Simulation summary

orthorhombic Cu-Ti-Sn compound Cu$_2$TiSn [Pmmn, orthorhombic]; r2SCAN meta-GGA; spectral position of the reflectivity minimum: 470 nm; dip reflectance: 39 %
Mg8Au2In [C2/m]; r2SCAN meta-GGA; imaginary part of the interband dielectric function at 0.5 eV: 117; imaginary part of the interband dielectric function at 0.75 eV: 74; imaginary part of the interband dielectric function at 1 eV: 48; imaginary part of the interband dielectric function at 1.25 eV: 41; imaginary part of the interband dielectric function at 1.5 eV: 32; imaginary part of the interband dielectric function at 2 eV: 15